Calculated properties

Compound	Space group	System	measured	Functional	Result
tetragonal VO(AsO4)	P4/n, no. 85	temperature: 300	-	Boltzmann equation in PET-MAD, on a structure that the potential relaxed and DFT didn't	average κL at 300 K (MLIP, BTE) 8.20 W/m-K; MLIP-BTE lattice thermal conductivity κL in the best-conducting direction at 300 K 10.80 W/m-K; MLIP-BTE phonon thermal conductivity at 300 K, minimised over all directions 2.99 W/m-K; max/min LTC anisotropy at 300 K (MLIP-BTE) 3.61; isotropic average of κl at 300 K in the absence of isotopic disorder (MLFF-based Boltzmann transport calculation) 8.25 W/m-K; MLIP-BTE average phonon linewidth normalized by frequency at 300 K 1.75 %
trigonal CuSbTe2	P3m1, no. 156	-	-	DFT-HSE06	calculated energy band gap 0.82 eV
tetragonal BaFe2Sb2(103) surface	I4/mmm, no. 139	-	-	DFT-r2SCAN	E_vac − EF 3.83 eV
Ac2O2S	P-3m1	-	-	DFT-r2SCAN	net magnetic moment μ 0.00 μB/atom
pyrite-type RuS2	Pa-3	-	formation enthalpy -48.1 kcal/mol (298 K)	DFT-HSE06	E_f -0.81 eV/atom
TiNb2	P21/m	(610) surface	-	r²SCAN+rVV10	E_surf 2.41 J m⁻²
Cs3VO4	Pmmn	-	-	DFT-r2SCAN	E_f -2.35 eV/atom
tetragonal In2Al3As5	I-4m2, no. 119	-	-	r²SCANh	E_f -0.55 eV/atom